{"formula": "(001)-oriented monoclinic HfO₂ with an aminated surface of 3.8 NH₂ bridges and 3.8 OH bridges per nm²", "case": "bis(ethylcyclopentadienyl)ruthenium adsorbed, lateral cell area 1.06 nm², under 10 Pa of gas", "xc": "transition-state theory on r2SCAN+rVV10", "remark": "not checked against measurements; crowded by its periodic images; the slab has a lower form", "log10(equilibrium coverage) of the molecularly adsorbed species at 250 °C, as a fraction of sites and with reactions neglected": -5.2}
{"formula": "amorphous SiO2 with 4.1 OH per nm²", "case": "bis(cyclopentadienyl)nickel adsorbed on a full inhibitor layer of (dimethylamino)trimethylsilane (bound by SiMe3(NMe2) + H* → SiC3H9* + C2H7N; 2.8 per nm²), 1.45 nm² cell", "xc": "transition-state theory on r2SCAN+rVV10", "remark": "not checked against measurements; one patch of a glass that a learned potential made; the slab has a lower form; with estimated vibrations", "activation energy for molecular desorption from the Arrhenius equation at 250 °C [eV]": 0.44, "log10 of the prefactor of molecular desorption in s⁻¹ at 250 °C": 16.2, "log10 of the molecular desorption rate constant in s⁻¹ at 150 °C": 11.0, "log10 of the molecular desorption rate constant in s⁻¹ at 250 °C": 12.0, "log10 of the molecular desorption rate constant in s⁻¹ at 350 °C": 12.7}
{"formula": "clean TiN (100) facet", "case": "reaction MoO2Cl2 → MoO2Cl2* (between the inhibitors) at a full inhibitor layer of butanoic acid (bound by nPrCOOH → C4H7O2* + ½ H2; 5.6 per nm²), less one molecule per cell,, lateral cell area 1.78 nm², under 10 Pa of gas", "xc": "transition-state theory on rev-vdW-DF2//r2SCAN+rVV10", "remark": "not checked against measurements; from a constrained structure, not a true saddle; the adsorbed precursor is ionized, so this holds only at about one per cell; the product can fall back, so it assumes a further step that takes 1 s; the top may be a constrained point on the way into the layer; with estimated vibrations", "common logarithm of the net per-site reaction rate in s⁻¹ at 250 °C, competition from other reactions ignored": 0.3, "common logarithm of the net per-site reaction rate in s⁻¹ at 400 °C, competition from other reactions ignored": -3.1, "common logarithm of the net per-site reaction rate in s⁻¹ at 550 °C, competition from other reactions ignored": -5.3}